First-principles data

| Formula | Space group | Case | Theory | Bulk modulus [GPa] |
|---|---|---|---|---|
| Ga4PAs2Sb | Pmm2 | - | MACE-MPA-0 (machine-learned potential) | 61 |
| Ti2ZrNbSi4 | Pm | - | PET-OMat-S (machine-learned potential) | 151 |
| SnNb2S6 | P-3m1 | - | PBE+D3(BJ) | 46 |
| PbZnSe2 | R-3m | - | PET-MAD-S 1.6 (machine-learned potential) | 62 |
| RuPt5GeSi5 | Pm | - | PET-OMat-S (machine-learned potential) | 177 |
| LaIn3 | Pm-3m | - | PET-OMat-S (machine-learned potential) | 48 |
| Ti4TaN5 | Immm | - | SevenNet-0 (machine-learned potential) | 300 |
| cubic perovskite strontium hafnate | - | pressurized to 4.5 GPa | rVV10 | 181 |